compound	symmetry	system	theory	N(E) within ~0.2 eV of E$_F$ [states/eV per atom]
ZrWGe2Si2	C2	on the lattice of TiWGe2Si2	DFT (r2SCAN)	0.253